Calculated properties

1. Y4CuZn (space group P4/mmm), cell parameters taken from Y4AgZn: PBEsol density of states N(E) averaged over approximately EF ± 0.2 eV 1.353 states/eV per atom
2. AgCuIn (space group I4mm), -4.5% biaxial strain parallel to (100), zero out-of-plane strain: r2SCAN+SOC density of states N(E) averaged over approximately EF ± 0.2 eV 0.210 states/eV per atom, average electron speed at the Fermi level 13.03 10⁵ m/s, E_strain 49.64 meV atom⁻¹, mean biaxial stress (tension positive) -11.77 GPa
3. MnIrCoGe (space group F-43m), at 12 GPa: r²SCAN density of states N(E) averaged over approximately EF ± 0.2 eV 0.232 states/eV per atom, average electron speed at the Fermi level 6.544 10⁵ m/s, spin polarization around the Fermi energy 92.29 %, highest spin magnetic moment among all atomic sites 3.472 μB
4. Y2ZrN3 (space group P-3m1), at p = 12 GPa: HSE06 density of states N(E) averaged over approximately EF ± 0.2 eV 0.154 states/eV per atom
5. La2ScSi2 (space group Immm): HSE06 density of states N(E) averaged over approximately EF ± 0.2 eV 0.703 states/eV per atom
6. ScAsTe (space group P4/nmm): r²SCAN density of states N(E) averaged over approximately EF ± 0.2 eV 0.324 states/eV per atom
7. Fe2AlSi (space group P4/mmm), under biaxial strain of -1.2% in the (100) plane: HSE06 density of states N(E) averaged over approximately EF ± 0.2 eV 0.258 states/eV per atom, average electron speed at the Fermi level 6.334 10⁵ m/s, E_strain 5.089 meV atom⁻¹, mean biaxial stress (tension positive) -6.499 GPa
8. TiVAl2 (space group I4/mmm): WC density of states N(E) averaged over approximately EF ± 0.2 eV 0.695 states/eV per atom, average electron speed at the Fermi level 3.379 10⁵ m/s
9. MoSi2 (space group P4/mmm): PBEsol density of states N(E) averaged over approximately EF ± 0.2 eV 0.623 states/eV per atom, direction-averaged ωp 7.208 eV, free-carrier plasma energy in the ab plane 6.919 eV, c-axis Drude plasma frequency 7.755 eV, direction-averaged ρλ 7.261 10⁻¹⁶ Ω m², ρλ perpendicular to the c-axis 8.053 10⁻¹⁶ Ω m²
10. NiSi (space group C2/m), on the lattice of PtSi: HSE06 density of states N(E) averaged over approximately EF ± 0.2 eV 0.365 states/eV per atom, average electron speed at the Fermi level 8.679 10⁵ m/s
11. IrAg2Cu3 (space group P2/m): HSE12s density of states N(E) averaged over approximately EF ± 0.2 eV 0.386 states/eV per atom
12. YTiHfIr2 (space group I-4m2): PBEsol+SOC density of states N(E) averaged over approximately EF ± 0.2 eV 0.915 states/eV per atom
13. Ti2CuAg3 (space group P-6m2), under biaxial strain of +1.5% in the (11-20) plane: TM (remark: doubtful: the cell isn't fully relaxed) density of states N(E) averaged over approximately EF ± 0.2 eV 0.776 states/eV per atom, E_strain 4.569 meV atom⁻¹, mean biaxial stress (tension positive) 3.319 GPa
14. CaO2 (space group I41/amd): r2SCAN+rVV10 (remark: doubtful) density of states N(E) averaged over approximately EF ± 0.2 eV 0.056 states/eV per atom
15. VNb4 (space group R-3m): r2SCAN-L density of states N(E) averaged over approximately EF ± 0.2 eV 1.633 states/eV per atom
16. Nb2Cr3Mo (space group R-3m), -1% biaxial strain in the (0001) plane: MN15-L density of states N(E) averaged over approximately EF ± 0.2 eV 1.077 states/eV per atom